Computed values

beta-gallium oxide (C2/m, #12), point defect Ag(Ga), charge -1, spin 1/2, on the Ga site with 6 O at a mean 2.00 Å, about C1 symmetry, nucleus: Ga with 4 O at 1.81 to 1.87 Å, 3.29 Å from the atom with the most spin by DD-PBE0 on HSE06 geometries → quadrupole coupling eQVzz/h of ⁶⁹Ga -18.5 MHz, net spin on the atom (in its Voronoi cell) 0.001 electrons
hydroxylated monoclinic HfO2(-111), with 2.3 terminal OH and 2.3 bridging OH per nm², band of the torsion of OH bonded to Hf (mixed with the motion of the slab's own bonds; one mode per cell) at the reacting site before the step O-H* + Si2Cl6 → O-Si(SiCl3)Cl2* + HCl (SiCl3 = trichlorosilyl), 1.3 nm² cell by rev-vdW-DF2 (remark: such values missed their lab check in r2SCAN+rVV10; less sure, as it couples to atoms that were held) → harmonic wavenumber 544 cm-1
otherwise unpassivated InN(11-20) surface, reaction C2H5* + H* → C2H6(g) (recombinative desorption) at two bonded surface atoms (In-C2H5 and N-H), 1.40 nm² supercell by transition-state theory on r2SCAN+rVV10 (remark: this method missed its lab check on barriers) → log10 of the rate constant of crossing the barrier in s⁻¹ (400 °C) -0.1, log10 of the rate constant of crossing the barrier in s⁻¹ (550 °C) 2.2, log10 of the rate constant of crossing the barrier in s⁻¹ (700 °C) 3.9
transition state for diffusion of F into the N-terminated ε-TaN(10-11) surface, Γ_F = 4.8 nm⁻² (4 atoms per cell), only the most weakly bound adatom displaced, between the most stable site 0–2.15 Å deep and the most stable site 2.15–4.3 Å deep by rev-vdW-DF2 (remark: the saddle leads to a state with a displaced host atom) → largest displacement of a host atom (in the cell, from all its F atoms together) 1.48 Å, strain energy of the host lattice (in the cell, from all its F atoms together) 3.12 eV
O diffusion along the Σ11 (113)[1-10] symmetric tilt grain boundary in fcc Al by RPBE (remark: the same calculation in r2SCAN missed its lab check) → energy of the substitutional O above the most stable state of O there 0.50 eV, energy of the interstitial O above the most stable state of O there 0.00 eV
layered hexagonal (held flat) AlN with Zn on 8.33% of the cation sites and Zr on 8.33% of the cation sites, clamped to the wurtzite phase's (0001) plane at +3% biaxial strain, one quasi-random Al40Zn4Zr4N48 cell by r2SCAN+rVV10 → mean Bader charge of Al 2.52 e, mean Bader charge of Zn 1.14 e, mean Bader charge of Zr 2.31 e, mean Bader charge of N -2.39 e
rocksalt magnesium oxide, point defect Zn(Mg), spin magnetic moments of 1 and 0 μB in charge states +1 and 0, respectively by HSE06 + one-dimensional multiphonon theory (remark: from an extrapolated curve; such values missed their lab check badly, and real capture can be far faster) → direct multiphonon capture cross-section at 300 K (hole capture at charge 0) 7.3e-19 cm², direct multiphonon capture cross-section at 150 K (hole capture at charge 0) 3.3e-19 cm², direct multiphonon capture cross-section at 450 K (hole capture at charge 0) 1.7e-18 cm², direct multiphonon capture coefficient at 300 K (hole capture at charge 0) 5.7e-12 cm³/s, activation energy of the capture cross-section near 300 K (hole capture at charge 0) 0.05 eV
amorphous phase of In-Ga-Zn-O with 1:2:1 cation stoichiometry, H atom (neighbours Ga at 1.56 Å (which has 3 O); nearest O at 2.73 and 2.87 Å) at an O vacancy holding one H (charge 0; as H on metal; the missing O was bonded to 1 In and 2 Ga; nearest metals Ga at 1.8 Å, Ga at 2.3 Å, Ga at 3.1 Å, In at 3.4 Å and Ga at 3.5 Å) by LAK on r2SCAN geometries (remark: a learned potential made the glass; this form is never the stable one in HSE06) → net s spin on the atom (in its PAW sphere) 0.004 electrons
niobium (Nb) (Im-3m, #229), vacancy-assisted Be migration, Nb-site substitutional–vacancy pair, vacancy also on the Nb site by PBEsol on r2SCAN geometries (remark: the same calculation in r2SCAN missed its lab check on differences between solutes) → activation energy of diffusion with equilibrium vacancies 3.40 eV, activation energy of diffusion at a fixed vacancy concentration 0.54 eV
the aqueous cleavage of the Si-O bond of Si(OH)3-OSO2OH (a cluster model of SiO2 in sulfuric acid) by HO2⁻ (keeping its O-O bond), 3 further explicit waters, etchant at 1 mol/L, associative path by ωB97M-V/SMD//B3LYP-D4 (remark: this method missed its lab check; the change with temperature is unreliable) → Gibbs energy barrier at 80 °C (largest rise from the reactants or any minimum reached first) 48.6 kJ/mol, log10 of the Eyring rate per bond in s⁻¹ (80 °C, 1 mol/L of etchant) 5.7
a Si vacancy near the interface of Si4O5N2 on Si(001), 1.0 Å into the Si from interface 1 by HISS (remark: one site in one model; shallow levels aren't counted) → stable charge with the Fermi level at the VBM of Si 1 e, stable charge with the Fermi level at the CBM of Si 0.00 e
TaC (Fm-3m), P migration by the interstitial mechanism, at rest P takes a site of C and pushes that atom out by r2SCAN+rVV10 on rescaled r2SCAN geometries (remark: not checked against measurements; the small cell strains the interstitial, raising its energy; the small cell strains the saddle, raising its energy; reaching this path from the most stable site may cost more) → migration barrier for diffusion in three dimensions (without zero-point energy) 2.79 eV, migration barrier for diffusion in three dimensions (with zero-point energy from r2SCAN) 2.78 eV
bixbyite indium oxide, point defect As(O), spin magnetic moments of 1 and 0 μB in charge states +4 and +3, respectively by HISS (remark: it has rearranged away from the named sites; one charge is never the lowest (negative U); the host also self-traps holes; such values missed their lab check) → vertical emission energy if radiative (hole capture at charge +3) 0.86 eV, vertical photoionization energy (hole release from charge +4) 3.03 eV
Al₂SbAs (P-4m2, #115), point defect I(As), atomically ordered alloy, growth limit most favourable to defect formation, iodine and arsenic chemical potentials of -1.06 and -1.22 eV, respectively, measured from the elements by r2SCAN+rVV10 with HSE06 band edges (remark: not converged with the cell's size; not checked against measurements) → formation energy with Fermi level at valence band top (charge +2) 0.14 eV, formation energy with Fermi level in mid gap 1.47 eV
Ni substituted on the Sc site at the Al₃Sc (L1₂) Σ3 (112)[1-10] symmetric tilt boundary, solute coverage of 0.61 nm⁻² by PBEsol + Landauer transport (remark: the same calculation in r2SCAN missed its lab check on pure metals' clean boundaries; may not be converged) → specific resistance added to the clean boundary's 0.14 fΩ m², specific resistance 1.87 fΩ m², mean electron reflection probability 51.4 %, Landauer conductance per area 0.2745 ×10¹⁵ S/m²
SiO₂(101) (α-cristobalite, 4.9 single silanols/nm²), reaction O-H* + Ti(C5Me5)(OMe)3 → O-Ti(C5Me5)(OMe)2* + MeOH (first ligand exchange), cell area 1.63 nm² by rev-vdW-DF2//r2SCAN+rVV10 (remark: r2SCAN+rVV10 missed its lab check on barriers) → activation barrier (from the adsorbed state) 0.34 eV, transition-state energy (relative to the separated reactants) -0.83 eV, reverse barrier (from the adsorbed products) 0.56 eV, overall barrier (largest rise from any state to a later one, desorption included) 0.44 eV
polar orthorhombic (Pca21) Hf0.5Zr0.5O2 with Ba on 6.25% of the cation sites and Ta on 12.5% of the cation sites, stress-free, one quasi-random Hf13Zr13Ta4Ba2O64 cell, lowest unconstrained path found for polarization reversal in 32 formula units by HSE06 on r2SCAN+rVV10 geometries (remark: not checked against measurements; the saddle is unconfirmed) → switching barrier 3.5 meV per formula unit
CH3NH adsorbed on Mo/Si-terminated tetragonal MoSi2(110) by rev-vdW-DF2 → shortest bond from adsorbate N to surface Si 1.86 Å, shortest bond from adsorbate N to surface Mo 2.32 Å, C-H bond length within the adsorbate 1.10 Å, C-N bond length within the adsorbate 1.48 Å, N-H bond length within the adsorbate 1.03 Å
hexagonal germanium dioxide, Al(Ge)–N(O) complex, charge +1, C1 symmetry, local vibrational mode: the 3rd highest of 5 found about its light atoms, in a phonon gap by RPBE at r2SCAN's lattice (remark: its lab check passed, but had no case like this) → harmonic wavenumber 405 cm-1
pristine monoclinic ZrO₂(-111), C atom (bonded to 4 F) of intact adsorbed CF4, coverage 0.75 × 10¹⁴ cm⁻² by r2SCAN ΔSCF on r2SCAN+rVV10 geometries (remark: not checked against measurements; less sure, as electrons probably drifted into a level that the hole pulls down) → core-level C 1s binding-energy shift (relative to C bonded to 4 F in gaseous CF4) -0.46 eV, final-state (screening) part of the C 1s shift (relative to C bonded to 4 F in gaseous CF4) -1.38 eV
CH₃CH₂I* → CH₂CH₂I* + H* on Ru(0001) already carrying 4.9 × 10¹⁴ C₂H₅/cm², supercell area of 1.02 nm² by optB88-vdW//rev-vdW-DF2 (remark: not checked against measurements; an adsorbed state may be short-lived; the layer has a lower arrangement that the search missed; the search may have missed a lower arrangement of the layer) → reaction energy (each species adsorbed separately) 0.54 eV
Al(CH₃)₃(ads) → Al(CH₃)₂(ads) + CH₃(ads) on Rh(111) at an acac precoverage of 1.3 nm⁻², 1.57 nm² cell, acac: acetylacetonate by rev-vdW-DF2 (remark: this method missed its lab check on clean surfaces' barriers; the top lies below the separated reactants or products) → activation barrier from the adsorbed reactant -0.02 eV, energy of the transition state relative to the gas-phase reactant -2.18 eV
vacant O site near the boundary between non-crystalline Y₂O₃ and non-crystalline SiO₂, mixed Si/Y coordination (2 Si, 1 Y), 1.3 Å inside a-SiO₂ from interface 1 by HSE06 (remark: one site in one model; a metastable level; includes a wider rearrangement of the stack; not converged with the cell's size; this method missed its lab check) → transition level above valence band of amorphous SiO2 (+1/0) 3.21 eV, transition level below conduction band of amorphous SiO2 (+1/0) 4.27 eV
gaseous GaMe(SiMe3), name: methyl(trimethylsilyl)gallium by binary-encounter-Bethe (BEB) theory on G0W0 levels//ωB97X-D3(BJ) (remark: this method missed its lab check) → peak total electron-impact ionization cross section 20.8 Å²
Al4Sb3As (P-43m), interstitial W, an ordered alloy, with the pure elements as reservoirs by r2SCAN+rVV10 with HSE06 band edges (remark: a lower state may be missing; not checked against measurements) → formation energy with Fermi level in mid gap 3.73 eV, most stable charge with Fermi level in mid gap 1 e
reaction cyclo[CH2CH2CHCHCH]* → CpH* + H* on Al/Cu-terminated θ-CuAl2(101) by r2SCAN+rVV10//rev-vdW-DF2 (remark: the same calculation in rev-vdW-DF2 missed its lab check) → activation barrier from the adsorbed reactant 0.81 eV
gas-phase reaction Os(PF3)5 → Os(PF3)4 + PF3 by a collision-limit estimate on PBE0-D3(BJ) (remark: not checked against measurements) → log10 of an upper bound on the high-pressure rate constant in s⁻¹ (200 °C) -4.6, log10 of an upper bound on the high-pressure rate constant in s⁻¹ (300 °C) -0.4, log10 of an upper bound on the high-pressure rate constant in s⁻¹ (400 °C) 2.6
amorphous indium zinc oxide with an atomic In:Zn ratio of 5:1, In atom (bonded to 6 O at 2.12 to 2.34 Å) (the 2nd highest in coupling of 3 such), sample 4, generated by quenching, no defect introduced by LAK on r2SCAN geometries (remark: such values missed their lab check, which had only other elements; a learned potential made the glass; the sign means little, as η is near 1) → quadrupole coupling C_Q of ¹¹⁵In -126 MHz
additional C atom in a-Ru₃₇Ta₃₇N₂₆, averaged over supercells, rate-determining saddle of the easiest path percolating through the periodic cell by r2SCAN (remark: a learned potential made the glass) → distance from C to the nearest host atom 1.85 Å, coordination number of C 4.3
hydroxylated hexagonal La2O3(0001), with 10.0 OH per nm², Si atom (in Cl5Si2; bonded to 2 Cl and Si, and to O of the surface) of the adsorbed product of the step O-H* + Si2Cl6 → O-Si(SiCl3)Cl2* + HCl (SiCl3 = trichlorosilyl), coverage 0.83 per nm² by r2SCAN ΔSCF on r2SCAN+rVV10 geometries (remark: its lab check passed, but had no case like this; one of several forms of this termination; the surface is metastable, as it has a lower form; the product may have lower forms; a little less sure, as it converged slowly) → core-level Si 2p3/2 binding energy (from the vacuum level of the adsorbate-free surface, calibrated to one measured line) 105.44 eV
ZrO₂:Zn (Pca2₁, 3.12% cation-site substitution, 1.56% of O sites vacant for charge balance), +2% biaxial strain relative to the polar phase's (111) plane, lowest-energy orientation for this phase, one Zr₃₁ZnO₆₃ SQS cell by HSE06 on r2SCAN+rVV10 geometries (remark: not checked against measurements) → computed band gap (counting any defect levels) 5.04 eV
Co diffusion along the Σ13 (431)[-111] symmetric tilt grain boundary in fcc Cu by PBEsol (remark: the same calculation in r2SCAN missed its lab check) → energy of the substitutional Co above the most stable state of Co there 0.00 eV, energy of the pair of substitutional Co and a vacancy on Cu sites above the most stable state of Co there 0.20 eV, energy of the Co interstitial or interstitialcy above the most stable state of Co there 0.14 eV